Reacted NMe3 (turned into C3H10N (with H from the slab, with no bond to the surface)) on amorphous SiO₂ surface with OH at an areal density of 4.1 nm⁻² (areal coverage of 0.69 per square nanometer) was studied in r²SCAN on r²SCAN+rVV10 geometries (remark: one small patch, and a learned potential made the glass; the surface is metastable, as it has a lower form; other products may be lower), where its shift of the vacuum level by the adsorbate (relative to the adsorbate-free surface) equals -0.23 eV.